{"compound": "monoclinic MoInOCl4", "space_group": "C2", "method": "r2SCAN", "highest spin magnetic moment among all atomic sites [μ_B]": 0.455}
{"compound": "trigonal K2AgIrCl6", "space_group": "P-3m1", "system": "uniaxially strained by +1% along [1-100], zero transverse strain", "method": "PBEsol", "elastic strain energy [meV per atom]": 0.207, "longitudinal stress in uniaxial tension (+) or compression (−) [GPa]": 0.238}